First-principles data

We ran rev-vdW-DF2 on L12 TiIr3 (+2% biaxial strain in the (001) plane) and found that its density of states within about 0.2 eV of the Fermi energy is 0.682 states/eV per atom, its average v_F is 4.916 10⁵ m/s, its total energy per atom referenced to zero strain is 15.76 meV atom⁻¹ and its average in-plane normal stress (+ tensile, − compressive) is 8.769 GPa.
We ran MS-PBEl on CdGa2Se2 [R-3m] (remark: doubtful: it relaxed to a cell whose proportions differ from the given one's by over 8%) and found that its formation energy per atom is -0.3 eV per atom.
When TiSi3C4 [P-4m2] (at 8 GPa) is calculated with r2SCAN, the calculated direct band gap is 1.618 eV.
When Ta2NbAu6 [R-3m] is calculated with PET-MAD-S 1.6 (machine-learned potential), the mean atomic volume is 17 Å³/atom.
When Cu4SnPbS6 [Cm] is calculated with r2SCAN, the density of states within about 0.4 eV of the Fermi energy is 0.393 states/eV per atom.
When V5Mo [P-3m1] is calculated with WC, the density of states within about 0.2 eV of the Fermi energy is 1.461 states/eV per atom.
When β-WB (+1.2% uniaxial strain along [010]) is calculated with PET-OMat-S (machine-learned potential) (remark: without LO-TO splitting), the ω_max(Γ) is 635 1/cm.
We ran r2SCAN on Sn2TaNbO7 [Cm] and found that its low-frequency dielectric constant is 35.
When InSb2Te [P-1] is calculated with BLYP (remark: doubtful: it includes the strain energy of another functional's geometry), the formation energy per atom is 0.0 eV per atom.
When Ti2GaC [R3m] is calculated with PBEsol, the mean atomic volume is 13 Å³/atom.
We ran r2SCAN on Nb5Fe [P4/mmm] and found that its lattice parameter a is 3.243 Å, its unit-cell parameter c is 9.680 Å, its density is 8.491 g cm⁻³, its average nearest-neighbor distance ⟨d_NN⟩ is 2.783 Å, its shortest Fe–neighbor distance in the first coordination shell is 2.737 Å and its longest Fe–X distance (X = first-shell neighbor) is 2.737 Å.
We ran r2SCAN+D3(BJ) on ScTiP2 [R-3m] and found that its mean atomic volume is 17 Å³/atom.